DFT results

With DD-PBE0 on HSE06 geometries, we obtain for Ni_Sn in cassiterite (SnO2) (+1 charge state, S = 1/2, near-C2v symmetry) a total spin population on the Ni atoms of -0.02 electrons, a total spin population on the O atoms of 1.03 electrons and a total spin population on the Sn atoms of -0.01 electrons.
With HSE, we obtain for Ni_Ti in rutile TiO2 (space group No. 136) (defect charge -1, spin quantum number 1/2, local symmetry approx. C2h) a total spin population on the Ni atoms of 0.96 electrons, a total spin population on the O atoms of -0.05 electrons and a total spin population on the Ti atoms of 0.08 electrons.